Q: What does revPBE give for CsSnClI$_2$ [Pmmm, no. 47] (-0.5% [010] uniaxial strain)?
A: The average electron effective mass is 0.80 m_0.

In the lab, Si3N4 (amorphous) shows an electron mass of 0.5 m_e (film, approximate value).
Task: estimate the r2SCAN meta-GGA result for alpha-Si3N4 [P31c].
Answer: average electron effective mass 0.69 m_0

Task: estimate the DFT (PBEsol) result for SnSiO$_4$ [F$\bar{4}$3m, no. 216].
Answer: average electron effective mass 0.48 m_0

Task: estimate the r2SCAN meta-GGA result for PbGeSiO$_6$ [P2, no. 3] (same cell size and shape as SnGeSiO$_6$).
Answer: average electron effective mass 0.68 m_0

Task: estimate the DFT (PBEsol) result for SrBa$_2$F$_6$ [P$\bar{3}$m1, no. 164].
Answer: average electron effective mass 0.49 m_0

Q: What does rev-vdW-DF2 give for hexagonal molybdenum ditelluride (-1.5% (0001) biaxial strain)?
A: The average electron effective mass is 0.44 m_0.

Q: What does mBJ give for AuBiCl$_4$ [C2/m, no. 12]?
A: The average electron effective mass is 0.99 m_0.

Q: What does DFT (PBEsol) give for In$_2$GaAlS$_6$ [Cm, no. 8] (+1% (010) biaxial strain)?
A: The average electron effective mass is 0.47 m_0.

Task: estimate the PBE+D3(BJ) result for Sn$_4$S$_5$Se$_3$ [Pm, no. 6] (Pm ordering, 50% unlike pairs) (remark: doubtful).
Answer: average electron effective mass 0.32 m_0

Task: estimate the LAK result for PbSrPt2O6 [P-6m2].
Answer: average electron effective mass 0.76 m_0

In the lab, SnO2 (P42/mnm) shows an electron mass of 0.3 m_e (density-of-states).
Task: estimate the DFT (PBEsol) result for columbite-type stannic oxide.
Answer: average electron effective mass 0.17 m_0

Q: What does RPBE give for In$_2$GaAlO$_6$ [P$\bar{6}$m2, no. 187]?
A: The average electron effective mass is 0.22 m_0.